Simulation summary

Q: What does PET-OMat-S (machine-learned potential) give for ScGeSbTe4 [I-4m2]?
A: The lowest optical phonon at the zone centre (negative if imaginary) is -60.82 cm⁻¹.

Task: estimate the BLYP result for Y2PICl2 [Pmmm] (on the lattice of Y2PBrCl2).
Answer: density of states within about 0.2 eV of the Fermi level 0.243 states/eV per atom